Calculated properties

HSE06 hybrid DFT run on SrCl2·6H2O (P321) finished: calculated band gap = 6.51 eV
r2SCAN+rVV10 run on dimolybdenum trioxide (Mo2O3) (P4/mbm) finished: calculated band gap = 0.00 eV
HSE06 hybrid DFT run on In2GeSe (I-42d) finished: calculated band gap = 0.49 eV
HSE06 hybrid DFT run on TiCu4Te4 (I-42m) finished: calculated band gap = 1.57 eV
G0W0 with spin-orbit coupling run on β-tantalum oxide nitride finished: calculated band gap = 3.04 eV [measured: band gap 2.5 eV (approximate value)]
HSE06 hybrid DFT run on barium orthovanadate (Ba3V2O8) (R-3m) finished: calculated band gap = 5.40 eV [measured: optical gap 4.0 eV (rhombohedral, fundamental absorption boundary, optical absorption)]
TASK run on ilmenite magnesium metastannate finished: calculated band gap = 4.61 eV [measured: MgSnO3 (phase not stated): optical gap 3.38 eV (film, direct allowed, spray-deposited from 1:1 Mg:Sn solution, annealed at 500 C, Tauc plot)]
r2SCAN+rVV10 run on GeTa2O6 (C2/c) finished: calculated band gap = 2.66 eV
an optimally tuned hybrid with spin-orbit coupling run on Ga5AgS8 (P-42m) finished: calculated band gap = 2.87 eV
r2SCANh run on Zn2Na2Si2O7 (Ama2) finished: calculated band gap = 5.02 eV
r2SCAN meta-GGA run on InIr2B2 (Cmmm) finished: calculated band gap = 0.00 eV
HSE06 hybrid DFT run on CaGeF6 (R-3) finished: calculated band gap = 8.95 eV